With transition-state theory on r²SCAN+rVV10, we obtain for the reaction Hf(NEtMe)4 → Hf(NEtMe)3* + NEtMe* (Hf(NEtMe)4 = tetrakis(ethylmethylamido)hafnium) at a full inhibitor layer of acetic acid (bound by AcOH → C2H3O2* + ½ H2; 7.6 per nm²) on clean Ru(0001) surface (1.57 nm² surface unit cell, gas-phase pressure of 10 Pa) (remark: not checked against measurements; a surface atom is drawn up, over an unknown barrier; from a constrained structure, not a true saddle; its electronic state is in doubt; with estimated vibrations) a log₁₀ of the Arrhenius prefactor for the surface reaction starting from the adsorbed state, in s⁻¹, at 250 °C of 9.7 and a decadic logarithm of the rate coefficient in s⁻¹ for reaction out of the adsorbed state at 250 °C of -49.6.

With r2SCAN meta-GGA, we obtain for an O atom (bonded to 2 In, 1 Ga and 1 Zn at 1.84 to 2.60 Å) in amorphous phase of In-Ga-Zn-O with 3:1:2 cation stoichiometry (defect-free, melt-quenched sample 4) (remark: such values missed their lab check; a learned potential made the glass) a ¹⁷O quadrupolar coupling constant C_Q of 4.25 MHz and a η<sub>Q</sub> of 0.32.

With r²SCAN+rVV10 on rev-vdW-DF2 geometries, we obtain for an ordered monolayer of the thiol C12H26S (R-SH → RS* + ½ H2, R = dodecyl) on pristine TiN(100) (remark: this kind of calculation missed its lab check) a packing density with the lowest energy per molecule among 3.2, 3.74 and 4.48 of 4.48 molecules/nm².

With r²SCAN+rVV10, we obtain for a free-standing (001) film of 6 cation layers cut from tetragonal (P42/nmc) ZrO2 (indexed on a 3.6 × 3.6 × 5.2 Å cell, with 1 × (O replaced by 2 F) on each face per 26 Å² cell) (remark: not checked against measurements; the film left that phase as it relaxed, and what it became depends on the search; the k-mesh can miss a band edge) an IP (average of both sides) of 8.30 eV, a mean of the top- and bottom-surface EAs of 3.72 eV and a calculated band gap (counting any surface states) of 4.6 eV.

Calculations on an isolated neutral As–Cs atom pair (lowest state found, positive when the dipole vector (− to +) points toward Cs) with scalar-relativistic r²SCAN yield a net electric dipole at a pair distance of 0.7 Å of 0.43 D, a net electric dipole at a pair distance of 0.8 Å of 0.71 D, a net electric dipole at a pair distance of 0.9 Å of 1.57 D, a net electric dipole at a pair distance of 1 Å of 2.30 D, a net electric dipole at a pair distance of 1.1 Å of 2.73 D and a net electric dipole at a pair distance of 1.2 Å of 3.01 D.

Calculations on dissociative electron ionisation of an isolated ClF<sub>5</sub> molecule into ClF<sub>4</sub>⁺, atomic fluorine and 2 outgoing electrons with ωB97M-V//ωB97X-D3(BJ) (remark: not checked against measurements) yield a thermodynamic threshold energy at 0 K of 12.75 eV.

With harmonic transition-state theory on optB88-vdW//rev-vdW-DF2, we obtain for SiF<sub>2</sub>CH<sub>3</sub>* → SiFCH<sub>3</sub>* + F* on the Si-terminated C54-TiSi<sub>2</sub>(111) surface (remark: the same calculation in rev-vdW-DF2 missed its lab check on barriers) a log10 of the forward rate coefficient in s⁻¹ at 200 °C of 8.7, a log10 of the forward rate coefficient in s⁻¹ at 300 °C of 9.4, a log10 of the forward rate coefficient in s⁻¹ at 400 °C of 9.8 and a log10(k<sub>rev</sub>/s⁻¹) at 300 °C, per site at unit coverages of 11.9.

With HISS, we obtain for a substitutional Pd impurity at the Si site in low quartz (SiO<sub>2</sub>) (spin-polarized, total moment 2 μB at charge state 0 and 1 μB at charge state -1, not the lowest-energy structure but a metastable one at charge state 0) (remark: a lower state was found) a ΔQ (0/-1) of 3.76 amu^½ Å and a largest shift in atomic position between the relaxed 0 and -1 charge states of 0.30 angstrom.

With PBE0-D3(BJ)/SMD//B3LYP-D4, we obtain for the aqueous oxidation of the Si-As bond of Si(OH)3-AsH2 (a cluster model of arsenic-doped silicon) by H2O2 (3 additional explicit water molecules, 1 M etchant, stepwise oxidation) (remark: this method missed its lab check) a ΔG‡ at 25 °C (maximum rise in G from the reactants or any prior minimum) of 83.0 kJ/mol and a log10(k<sub>Eyring</sub>/s⁻¹) per bond at 25 °C with 1 mol/L etchant of -1.7.

Calculations on the gas-phase dissociative electron attachment e⁻ + SiHF2Cl → SiF2Cl⁻ + H with r²SCAN-D4//ωB97X-D3(BJ) (remark: not checked against measurements) yield a thermodynamic threshold energy at 0 K of 1.51 eV.

With ωB97M-V//ωB97X-D3(BJ), we obtain for the formation of RhCl₂ and SiCl₄ from RhCl₃ and SiCl₃ via gas-phase abstraction (remark: this method missed its lab check on activation energies; a ground state's spin is unsure) an activation enthalpy ΔH‡ at 298 K for the doublet pathway from isolated reactants of -36.0 kJ/mol.

With ωB97M-V/C-PCM//B3LYP-D4, we obtain for the aqueous Si–Ge oxidation reaction between H<sub>2</sub>O<sub>2</sub> and the Si(GeH<sub>3</sub>)<sub>2</sub>F–GeH<sub>3</sub> molecular cluster model of SiGe (3 additional explicit water molecules, 1 M etchant, stepwise oxidation) (remark: this method missed its lab check) a free energy of the pre-reaction complex with respect to the isolated reactants at 25 °C of 25.5 kJ/mol, a Gibbs free energy of the intermediate (adduct) relative to the separated reactants at 25 °C of 63.7 kJ/mol, a G(TS2) − G(separated reactants) at 25 °C (TS2: Ge–O formation, Si–Ge and O–O cleavage) of 84.5 kJ/mol and a ΔG<sub>PC</sub> relative to isolated reactants (T = 25 °C) of -409.6 kJ/mol.

Calculations on a substitutional Ti impurity at the Si site in sinoite (Si<sub>2</sub>ON<sub>2</sub>) with DD-RSH-CAM (remark: this charge state isn't settled) yield a r<sub>min</sub>(Ti–O), charge state q = +1 of 1.81 angstrom, a Δr(Ti) from the lattice site, q = +1 of 0.12 angstrom, a r<sub>min</sub>(Ti–O), charge state q = 0 of 1.77 angstrom, a Δr(Ti) from the lattice site, q = 0 of 0.09 angstrom, a r<sub>min</sub>(Ti–O), charge state q = -1 of 1.82 angstrom and a Δr(Ti) from the lattice site, q = -1 of 0.20 angstrom.

Calculations on the reaction HfCl(OH)<sub>2</sub>(g) → Hf(OH)<sub>2</sub>(g) + Cl(g) with ωB97M-V//ωB97X-D3(BJ) (remark: not checked against measurements) yield a bond dissociation energy at 0 K of 5.03 eV.

With ωB97M-V//ωB97X-D3(BJ), we obtain for the gas-phase dissociation CoCp(NH3)⁻ (in loosely held pieces) → Co(NH3)⁻ (as loosely held pieces) + Cp (remark: not checked against measurements; a structure keeps a stray imaginary mode; the ion is at best metastable; a dipole-bound anion wouldn't show in this basis) a dissociation energy D_0 of 2.64 eV.

Calculations on the reaction N-H* + Hf(NO3)4 → N-Hf(NO3)3* + HNO3 on AlN(0001) with every outermost Al atom capped, 75% by NH<sub>2</sub> and 25% by NH<sub>3</sub> (1.00 nm² surface unit cell, gas-phase pressure of 10 Pa) with transition-state theory on ωB97M-V//r²SCAN+rVV10 (remark: r2SCAN+rVV10 missed its lab check on sticking probabilities; a higher saddle may lie on the way; an upper limit; the adsorbed molecule has a nearly broken bond; the polar slab has an unscreened field) yield an activation energy for reaction out of the adsorbed state from the Arrhenius equation at 250 °C of 2.04 eV and a decadic logarithm of the rate coefficient in s⁻¹ for reaction out of the adsorbed state at 250 °C of -6.1.

With RPBE//rev-vdW-DF2, we obtain for the elementary step CH<sub>3</sub>N(C)CH<sub>2</sub>CNCH<sub>2</sub>* + * → CH<sub>3</sub>N(C)CH<sub>2</sub>CNCH* + H* on Co(0001) an intrinsic activation energy of the surface step, from the adsorbed reactant of 0.65 eV.

With r2SCAN meta-GGA, we obtain for LiCa<sub>2</sub>Ge<sub>3</sub> in No. 58 (r2SCAN-relaxed structure, c < a < b) a ballistic conductance per unit area across the (001) plane of 0.303 ×10¹⁵ S/m², a ballistic conductance per unit area across the (100) plane of 0.121 ×10¹⁵ S/m², a ballistic conductance per unit area across the (010) plane of 0.0406 ×10¹⁵ S/m², a ballistic conductance per unit area across the (110) plane of 0.0919 ×10¹⁵ S/m², a ballistic conductance per unit area across the (101) plane of 0.284 ×10¹⁵ S/m² and a ballistic conductance per unit area across the (011) plane of 0.283 ×10¹⁵ S/m².

Calculations on polar o-HfO<sub>2</sub> with 6.25% of the cations replaced by Y and 1.56% of the O sites left vacant as compensation ((111)-oriented film at +3% biaxial strain, single Hf<sub>30</sub>Y<sub>2</sub>O<sub>63</sub> special quasirandom structure) with r2SCAN meta-GGA (remark: not checked against measurements) yield a mean static dielectric constant at fixed strain of 29.3, a low-frequency dielectric constant along the growth direction at constant strain of 26.5, a mean high-frequency relative permittivity of 4.60, a static relative permittivity ε<sub>r</sub> along the long axis a at constant strain of 20.5, a static dielectric tensor component ε<sub>22</sub> at constant strain of 30.3 and a clamped static relative permittivity along the polar axis c of 37.2.

With r²SCAN+rVV10 with HSE06 band edges, we obtain for an interstitial Ru atom in 2H-MoS<sub>2</sub> (remark: a lower state may be missing; a further charge may be stable) a highest thermodynamically stable charge state of 2 e.

With ωB97M-V//r²SCAN+rVV10, we obtain for gaseous InF2(C2H5) (remark: only r2SCAN+rVV10 has a lab check's verdict) a dimer formation energy from two monomers per dimer, negative if bound of -2.18 eV.

With ωB97M-V/C-PCM//B3LYP-D4, we obtain for peracetic acid oxidation of the Si–H bond of the Si model cluster Si(SiH<sub>3</sub>)<sub>2</sub>(OH)–H in aqueous solution (3 additional explicit water molecules, 1 M etchant, stepwise oxidation) (remark: this method missed its lab check) a ΔG‡ at 25 °C (maximum rise in G from the reactants or any prior minimum) of 106.1 kJ/mol and a log10(k<sub>Eyring</sub>/s⁻¹) per bond at 25 °C with 1 mol/L etchant of -5.8.

Calculations on the gas-phase dissociative ionization e⁻ + HfCp2F → HfCp2 + F⁺ + 2 e⁻ with ωB97M-V//ωB97X-D3(BJ) (remark: not checked against measurements; a ground state's spin is unsure) yield a thermodynamic threshold energy at 0 K of 24.32 eV.

Calculations on an interstitial Si atom in Ti<sub>2</sub>CN in No. 141 (ordered phase of the alloy) with PBEsol on r²SCAN geometries (remark: not checked against measurements) yield a Si defect formation energy (reference: elemental bulk Si) of 6.77 eV.